[r2SCAN+rVV10] Ag1 F8 Ga1 Ni2 (Cmmm, #65), neutral missing Ni atom (v_Ni), 24 atoms per supercell: total spin moment ms of the cell = 6 Bohr magnetons, largest single-site spin moment (m_max) = 1.809 Bohr magnetons
[PBEsol] Co1 Ru5 (R32, #155), neutral missing Ru atom (v_Ru) (next to 2 Co and 10 Ru), 24 atoms per supercell (remark: doubtful): total spin moment ms of the cell = 1.216 Bohr magnetons, largest single-site spin moment (m_max) = 0.462 Bohr magnetons
[PBEsol] Ba2 La1 O6 Ru1 (R-3, #148), Ta replacing Ba (Ta_Ba), 1 out of 6 (remark: doubtful: the cell isn't fully relaxed): total spin moment ms of the cell = 5.997 Bohr magnetons, largest single-site spin moment (m_max) = 1.674 Bohr magnetons
[r2SCAN] Ni3In (P63/mmc), Pb substituting for In, 1 in 6 (remark: doubtful): total spin moment ms of the cell = 3.878 Bohr magnetons